An O atom (bonded to 2 Ga and 1 Zn; 3.50 Å from the defect) at an O vacancy (charge +2; the missing O was bonded to 3 In and 1 Ga; nearest metals Ga at 2.1 Å, In at 2.3 Å, In at 2.6 Å, In at 2.6 Å and Ga at 3.3 Å) in amorphous InGaZnO4 of low density (5.53 g/cm³) was studied in r2SCAN (remark: not checked against measurements; a learned potential made the glass; includes a lasting rearrangement of the glass; without the cell's charged background, about 0.2 eV higher per unit of positive charge; with the core hole its sign may differ), where its initial-state O 1s binding-energy shift (relative to its element's mean in the defect-free film) equals 0.35 eV and its initial-state O 1s binding-energy shift (relative to the same atom without the defect) equals 0.20 eV.